Simulation summary

With r2SCAN+rVV10, we obtain for La3BiNTe [P21/m] a CIELAB lightness L* of 62, a CIELAB a* of -1, a colour coordinate b* of 0.00 and a CIELAB chroma of 1.
With r2SCAN, we obtain for tetragonal La4AgZn3 [No. 123] a CIELAB lightness L* of 82, a CIELAB a* of -2, a colour coordinate b* of 0.00 and a CIELAB chroma of 2.
Calculations on orthorhombic RuIr [No. 51] with r2SCAN yield a CIELAB lightness L* of 86, a CIELAB a* of -3, a colour coordinate b* of -4 and a CIELAB chroma of 5.
Calculations on orthorhombic Ca3Ga3Ge2 [No. 63] with r2SCAN yield a CIELAB lightness L* of 76, a CIELAB a* of -1, a colour coordinate b* of -1 and a CIELAB chroma of 2.
With r2SCAN, we obtain for orthorhombic TiTaB [No. 63] a CIELAB lightness L* of 74, a CIELAB a* of 1, a colour coordinate b* of 2 and a CIELAB chroma of 2.
Calculations on Zr2FeZn3 [R-3m] with r2SCAN yield a CIELAB lightness L* of 78, a CIELAB a* of 2, a colour coordinate b* of 6 and a CIELAB chroma of 7.
Calculations on Ni6CuGa5 [Cmmm] with r2SCAN yield a CIELAB lightness L* of 73, a CIELAB a* of 2, a colour coordinate b* of 6 and a CIELAB chroma of 7.
Calculations on NiPtCu [Imm2] with r2SCAN yield a CIELAB lightness L* of 84, a CIELAB a* of 0.00, a colour coordinate b* of 5 and a CIELAB chroma of 5.
With r2SCAN, we obtain for monoclinic In2GaSn3 [No. 12] a CIELAB lightness L* of 96, a CIELAB a* of 0.00, a colour coordinate b* of 0.00 and a CIELAB chroma of 0.00.
With r2SCAN, we obtain for orthorhombic Cu7Ag [No. 65] a CIELAB lightness L* of 85, a CIELAB a* of 1, a colour coordinate b* of 8 and a CIELAB chroma of 8.
Calculations on Ac2H5 [I41/amd] with r2SCAN yield a CIELAB lightness L* of 56, a CIELAB a* of 3, a colour coordinate b* of 17 and a CIELAB chroma of 17.
With r2SCAN, we obtain for tetragonal Ca2RuRh3Si4 [No. 115] a CIELAB lightness L* of 75, a CIELAB a* of -1, a colour coordinate b* of 4 and a CIELAB chroma of 5.